DFT results

Electrons in Ba2ZnBiP [P21/m] was studied in r2SCAN+SOC (remark: The undoped crystal's own electrons and holes change the coefficient by 10 μV/K or more up to 10¹⁹ per cm³ at 600 K and up to 10²⁰ at 900 K, and the second set's often at heavier doping and lower temperature too. Those values, of which some even have their sign reversed, hang on the gap, and on giving electrons and holes the same relaxation time. r2SCAN usually makes a gap too narrow. HSE06 gives these bands a gap of 0.64 eV), where its Seebeck coefficient at 600 K (doping 1e+18 per cm³) equals -46 μV/K, its Seebeck coefficient at 600 K (doping 1e+19 per cm³) equals -441 μV/K, its Seebeck coefficient at 600 K (doping 1e+20 per cm³) equals -274 μV/K and its Seebeck coefficient at 600 K (doping 1e+21 per cm³) equals -99 μV/K. P-type carriers in Al2Ca5Sb6 [Pbam, orthorhombic] was studied in HSE06+SOC, where its Seebeck coefficient at 600 K (doping 1e+18 per cm³) equals 430 μV/K, its Seebeck coefficient at 600 K (doping 1e+19 per cm³) equals 388 μV/K, its Seebeck coefficient at 600 K (doping 1e+20 per cm³) equals 194 μV/K and its Seebeck coefficient at 600 K (doping 1e+21 per cm³) equals 21 μV/K. Electrons in the conduction band of Ga2Te5 [Cc, monoclinic] was studied in r2SCAN+SOC (remark: The undoped crystal's own electrons and holes change the coefficient by 10 μV/K or more up to 10¹⁹ per cm³ at 900 K, and the second set's often at heavier doping and lower temperature too. Those values hang on the gap, and on giving electrons and holes the same relaxation time. r2SCAN usually makes a gap too narrow. HSE06 gives these bands a gap of 1.11 eV), where its Seebeck coefficient at 600 K (doping 1e+18 per cm³) equals -615 μV/K, its Seebeck coefficient at 600 K (doping 1e+19 per cm³) equals -418 μV/K, its Seebeck coefficient at 600 K (doping 1e+20 per cm³) equals -222 μV/K and its Seebeck coefficient at 600 K (doping 1e+21 per cm³) equals -43 μV/K. Within HSE06+SOC, electrons in the conduction band of C40 CrSi2 is found to have a Seebeck coefficient at 600 K (doping 1e+18 per cm³) of -728 μV/K, a Seebeck coefficient at 600 K (doping 1e+19 per cm³) of -530 μV/K, a Seebeck coefficient at 600 K (doping 1e+20 per cm³) of -335 μV/K and a Seebeck coefficient at 600 K (doping 1e+21 per cm³) of -160 μV/K. Within HSE06+SOC, holes in rock-salt RbI [Fm-3m] is found to have a Seebeck coefficient at 600 K (doping 1e+18 per cm³) of 720 μV/K, a Seebeck coefficient at 600 K (doping 1e+19 per cm³) of 522 μV/K, a Seebeck coefficient at 600 K (doping 1e+20 per cm³) of 327 μV/K and a Seebeck coefficient at 600 K (doping 1e+21 per cm³) of 151 μV/K. Electrons in the conduction band of Br6Cs2Po [Fm-3m, cubic] was studied in r2SCAN+SOC, where its Seebeck coefficient at 600 K (doping 1e+18 per cm³) equals -683 μV/K, its Seebeck coefficient at 600 K (doping 1e+19 per cm³) equals -486 μV/K, its Seebeck coefficient at 600 K (doping 1e+20 per cm³) equals -291 μV/K and its Seebeck coefficient at 600 K (doping 1e+21 per cm³) equals -102 μV/K. Electrons in the conduction band of KS2Tm [R-3m, rhombohedral] was studied in r2SCAN+SOC, where its Seebeck coefficient at 600 K (doping 1e+18 per cm³) equals -628 μV/K, its Seebeck coefficient at 600 K (doping 1e+19 per cm³) equals -430 μV/K, its Seebeck coefficient at 600 K (doping 1e+20 per cm³) equals -238 μV/K and its Seebeck coefficient at 600 K (doping 1e+21 per cm³) equals -85 μV/K. Within r2SCAN+SOC, p-type carriers in MgN2Zn2 [P-3m1, trigonal] (remark: The undoped crystal's own electrons and holes change the coefficient by 10 μV/K or more up to 10¹⁸ per cm³ at 600 K and up to 10¹⁹ at 900 K, and the second set's often at heavier doping and lower temperature too. Those values, of which some even have their sign reversed, hang on the gap, and on giving electrons and holes the same relaxation time. r2SCAN usually makes a gap too narrow. HSE06 gives these bands a gap of 1.45 eV) is found to have a Seebeck coefficient at 600 K (doping 1e+18 per cm³) of 662 μV/K, a Seebeck coefficient at 600 K (doping 1e+19 per cm³) of 479 μV/K, a Seebeck coefficient at 600 K (doping 1e+20 per cm³) of 283 μV/K and a Seebeck coefficient at 600 K (doping 1e+21 per cm³) of 113 μV/K.